Within HSE03, the (010) surface of La5Ag4 in C2/m (6.0 Å film) is found to have a vacuum work function of 3.0 eV. The (10-10) surface of Pd2Te3 in P-3m1 (3.5 Å film) was studied in r²SCAN, where its vacuum work function equals 4.7 eV. the (110) Sn5GaMg4 surface in P4/mmm, #123 (slab thickness = 7.1 Å) was studied in GGA-PBEsol, where its vacuum work function equals 4.0 eV. the (101) RhIr2 surface in P4/mmm, #123 (slab thickness = 10.5 Å) was studied in r²SCAN, where its vacuum work function equals 4.8 eV. the (110) PtRh5 surface in P4/mmm, #123 (slab thickness = 5.7 Å) was studied in MS0, where its vacuum work function equals 5.1 eV. The (010) surface of Sc2Ni2Zn in Immm (7.7 Å film) was studied in GGA-PBEsol, where its vacuum work function equals 4.0 eV. A film, in (110) orientation, of NiRh5 (slab thickness ca. 8 Å, Miller indices {100} in the underlying cubic lattice, Pd substitution at the outermost Ni positions) was studied in HISS, where its vacuum work function equals 5.3 eV. the (10-10) Bi2PtSr6 surface in P-62m, #189 (slab thickness = 15.2 Å) was studied in r2SCAN+SOC, where its vacuum work function equals 2.4 eV. the (110) PdRuSc2 surface in P4/mmm, #123 (slab thickness = 6.8 Å) was studied in v2-sregTM, where its vacuum work function equals 4.2 eV. Within PBEsol+SOC, a (0001) film of RhPd (about 9 Å thick ({0001} on the underlying hexagonal axes), with Ni for the outermost Pd) is found to have a vacuum work function of 5.0 eV. Within TASK, the (10-10) In3Pd2Hf3 surface in P-62m, #189 (slab thickness = 12.9 Å) is found to have a vacuum work function of 3.8 eV. The (101) surface of VSn2 in I4/mcm (6.2 Å film) was studied in GGA-PBEsol, where its vacuum work function equals 4.2 eV. Within HSE, the (110) InLa3Ge surface in Fmmm, #69 (slab thickness = 8.7 Å) is found to have a vacuum work function of 3.0 eV. The (0001) surface of Pd3AuBi2Sb6 in R-3 (11.1 Å film) was studied in GGA-PBEsol, where its vacuum work function equals 4.2 eV. The (100) surface of PtAg3 in I4/mmm (8.1 Å film) was studied in r2SCAN+SOC, where its vacuum work function equals 4.6 eV. Within r2SCAN+rVV10, a (001) slab of Ni3P (trinickel phosphide) in Cmcm, #63 (slab thickness = 9.9 Å) is found to have a vacuum work function of 4.2 eV. Within r²SCAN, the (100) PdLa3 surface in Pnma, #62 (slab thickness = 7.2 Å) is found to have a vacuum work function of 2.8 eV. A film, in (001) orientation, of SnAg4Se5 (~8 Å thick, outermost Sn replaced by Ti) was studied in GGA-PBEsol, where its vacuum work function equals 5.7 eV. the (11-20) ZnAuTi4C2 surface in P-6m2, #187 (slab thickness = 7.6 Å) was studied in DFT-LDA, where its vacuum work function equals 3.4 eV. the (100) Al6Ni3Co2Ru surface in P2/m, #10 (slab thickness = 18.1 Å) was studied in BLYP, where its vacuum work function equals 4.2 eV. the (001) Au3Y2La3 surface in Immm, #71 (slab thickness = 10.9 Å) was studied in HSE, where its vacuum work function equals 2.9 eV. Within GGA-PBEsol, the (100) Os2CeSi2 surface in I4/mmm, #139 (slab thickness = 4.2 Å) is found to have a vacuum work function of 4.4 eV. Within DFT-LDA, the (010) NiCoZr2 surface in P21/m, #11 (slab thickness = 8.0 Å) is found to have a vacuum work function of 4.2 eV. the (100) Cr2YbSi2 surface in I4/mmm, #139 (slab thickness = 3.7 Å) was studied in mBEEF (remark: doubtful), where its vacuum work function equals 4.1 eV.